Computed values

Formula, Symmetry, Theory, Result, expt.
Mg₂OS, I-42d, HSE06 hybrid DFT, density ρ 2.457 g/cm^3; mean nearest-neighbor separation 2.112 Å; unit-cell parameter a 5.210 Å; length of lattice vector c 9.628 Å; average distance from Mg to its 2 nearest neighbors 2.002 Å, -
Hf₂Ti₂CN₃, Imm2, r2SCAN meta-GGA, density ρ 9.698 g/cm^3; mean nearest-neighbor separation 2.173 Å; unit-cell parameter a 4.402 Å; lattice parameter b 4.444 Å; length of lattice vector c 8.871 Å; Hf-site bond length averaged over the 6 nearest neighbours 2.220 Å, -
hcp V, P63/mmc, r2SCAN meta-GGA, density ρ 6.184 g/cm^3; mean nearest-neighbor separation 2.602 Å; unit-cell parameter a 2.602 Å; length of lattice vector c 4.666 Å; minimum distance from V to any other atom 2.602 Å, "V (bcc, Im-3m): density = 6.1 g/cm³"
Cu₇Ru, P4/mmm, r2SCAN meta-GGA, density ρ 9.597 g/cm^3; mean nearest-neighbor separation 2.532 Å; unit-cell parameter a 3.629 Å; length of lattice vector c 7.172 Å; Ru-site bond length averaged over the 12 nearest neighbours 2.576 Å, -